* InMgSb (R3m): r²SCAN mean atomic volume 27.6 Å3/atom